Simulation summary

At the r2SCAN+rVV10 level, cleavage along the (0001) plane of trigonal ZrS2 (zirconium sulfide) (space group P-3m1, No. 164) (1T polytype, cleaved between atomic planes 2.97 Å apart, S-terminated on both sides) shows a cohesive stress at a rigid separation of 0.15 Å of 0.80 GPa, a cohesive stress at a rigid separation of 0.3 Å of 1.25 GPa, a cohesive stress at a rigid separation of 0.45 Å of 1.43 GPa, a cohesive stress at a rigid separation of 0.6 Å of 1.51 GPa, a cohesive stress at a rigid separation of 0.64 Å of 1.53 GPa and a cohesive stress at a rigid separation of 0.8 Å of 1.46 GPa.
At the PBEsol on HSE06 geometries level, Hf on Al's site next to a vacancy of Al in θ-Al2O3 (space group C2/m) (charge 0, spin 1, on the Al site with 4 O at a mean 1.77 Å and the Al site with 4 O at a mean 1.77 Å, about Cs symmetry, nucleus: Al with 6 O at 1.86 to 2.02 Å, 1.89 Å from the atom with the most spin, mean of 2 alike) (remark: the ground state is unsure; the isotropic part lacks core polarization) shows a ²⁷Al isotropic hyperfine coupling constant of -10.1 MHz and a ²⁷Al anisotropic hyperfine constant b (A∥ = a + 2b) of 0.42 MHz.
At the HSE06 on r2SCAN geometries level, an O atom (bonded to 2 Ga and 1 Zn; 3.28 Å from the defect) at an O vacancy with one H 3.3 Å away (charge -1; as H on metal; the missing O was bonded to 2 Ga and 1 Zn; the metals nearest to the vacant site are In at 1.5 Å, Ga at 1.8 Å, Zn at 2.1 Å, In at 3.2 Å and Ga at 3.3 Å) in a-InGaZnO (In:Ga:Zn = 1:2:1) (remark: such values missed their lab check; a learned potential made the glass; metals trap two of the electrons, and in HSE06 such forms are almost never as stable as charge +1) shows a ¹⁷O quadrupolar coupling constant C_Q of 5.87 MHz.
At the r2SCAN molecular dynamics level, a lattice N atom given an initial recoil energy in hexagonal GaN (gallium nitride) (space group P6_3mc, No. 186) (wurtzite lattice, 4 Ga nearest neighbours, simulation cell of 192 atoms at 0 K, initial velocity at roughly 3° to [11-20] and 38° to the direction towards a bonded neighbour, along a line passing 0.2 Å from the N atom 3.2 Å in front, a single 15.7 eV recoil event) shows a PKA displacement at t = 2.29 fs of 0.33 angstrom, a PKA displacement at t = 3.83 fs of 0.54 angstrom, a PKA displacement at t = 5.4 fs of 0.74 angstrom, a PKA displacement at t = 7.96 fs of 1.01 angstrom, a PKA displacement at t = 12.02 fs of 1.37 angstrom and a PKA displacement at t = 17.34 fs of 1.79 angstrom.
At the HSE06 on r2SCAN geometries level, an H atom (neighbours In at 1.78 Å (which has 4 O); nearest O at 2.46 and 2.57 Å) at an O vacancy holding one H (charge -1; as H on metal; the missing O was bonded to 1 In, 1 Ga and 2 Zn; nearest metals Zn at 1.5 Å, Ga at 1.7 Å, Zn at 2.0 Å, In at 2.6 Å and Ga at 3.5 Å) in a-InGaZnO (In:Ga:Zn = 1:3:6) (remark: such values missed their lab check, which had only other elements; a learned potential made the glass; metals trap two of the electrons, and in HSE06 such forms are almost never as stable as charge +1) shows a ²H QCC (C_Q) of 0.054 MHz and an asymmetry parameter η of the electric field gradient tensor of 0.20.
At the r2SCAN+rVV10 level, the reaction O-Zr(MeCp)2(OMe)* + O3 → O-Zr(MeCp)(OMe)(MeCpO3)* (oxidant's insertion; following O-H* + Zr(MeCp)2Me(OMe) → O-Zr(MeCp)2(OMe)* + CH4; the grafted Zr is bonded to one O of the surface) on α-cristobalite SiO2(101) with 4.9 single Si-OH groups per nm² (1.63 nm² supercell) (remark: not checked against measurements; one determinant describes ozone poorly) shows a transition-state energy relative to the adsorbed state of 0.08 eV, a TS energy vs. separated reactants of -0.60 eV, a ΔE‡_rev of 0.45 eV and an effective energy barrier (largest climb from any state to any later state on the path) of 0.08 eV.
At the G0W0@ωB97X-D3(BJ)//ωB97X-D3(BJ) level, gaseous CrBr2 (name: chromium dibromide) (remark: not checked against measurements) shows an E_B of occupied level 1 (numbered from the HOMO, degenerate levels grouped) of 9.8 eV, an E_B of occupied level 2 (numbered from the HOMO, degenerate levels grouped) of 10.3 eV, an E_B of occupied level 3 (numbered from the HOMO, degenerate levels grouped) of 10.8 eV, an E_B of occupied level 4 (numbered from the HOMO, degenerate levels grouped) of 10.9 eV, an E_B of occupied level 5 (numbered from the HOMO, degenerate levels grouped) of 11.0 eV and an E_B of occupied level 6 (numbered from the HOMO, degenerate levels grouped) of 11.0 eV.
According to LAK on r2SCAN geometries, an O atom (bonded to 3 In; 1.49 Å from the defect) at interstitial H (charge +1; as a hydroxyl; nearest metals Ga at 2.3 Å, In at 2.6 Å, In at 2.7 Å, In at 2.9 Å and In at 2.9 Å) in a-InGaZnO (In:Ga:Zn = 2:3:1) (remark: such values missed their lab check; a learned potential made the glass) has a ¹⁷O quadrupolar coupling constant C_Q of -4.09 MHz.
At the r2SCAN level, Nb on the Si site in hexagonal Ti5Si3 (titanium silicide) (space group P6_3/mcm, No. 193) (remark: not checked against measurements) shows a solution energy of Nb relative to bulk Nb and bulk Si of 3.64 eV.
At the ωB97M-V/SMD//B3LYP-D4 level, the aqueous cleavage of the Si-O bond of Si(CH3)(OH)2-OSiH3 (a cluster model of a low-k organosilicate) by water (helped by acetic acid) (microsolvated by 3 extra waters, 1 mol/L etchant, associative route) (remark: this method missed its lab check) shows a reactant complex (RC) electronic energy relative to infinitely separated reactants of -47.9 kJ/mol, an electronic energy of the Si–O bond-forming first transition state with respect to the separated reactants of 3.7 kJ/mol, an electronic energy of INT (adduct) relative to infinitely separated reactants of -0.8 kJ/mol, an electronic energy of the second transition state (Si–O bond breaking with 2 hydrogen transfers) with respect to the isolated reactants of 37.6 kJ/mol and an electronic energy of the product complex relative to the isolated reactants of -37.5 kJ/mol.
At the RPBE level, Hf at the Mo/TiN coincidence phase boundary, (110) plane of Mo against the N-terminated (111) plane of TiN (A = 0.98 nm² per solute, coincidence lattice of 14:13 surface meshes, azimuthal rotation 0.8°, TiN strained by 0.2% and -2.7%) (remark: the same calculation in r2SCAN missed its lab check; an idealized interface, with no sites tried inside the TiN; the fracture surfaces are metastable) shows a ΔW_sep per solute atom (Rice-Wang), solute on the Mo fracture surface, negative for embrittlement of 0.39 eV.
At the RPBE//rev-vdW-DF2 level, the reaction H2* → 2 H* on Al-terminated γ-TiAl(110) precovered with 8.8 H per nm² (supercell area of 1.37 nm²) shows a forward activation barrier from the adsorbed reactant of 1.09 eV, an activation barrier for the back reaction starting from separately adsorbed products of 1.30 eV, an apparent activation energy relative to the gas-phase reactant of 0.94 eV and a change in transition-state energy from the clean surface, with both energies relative to the gas of -0.10 eV.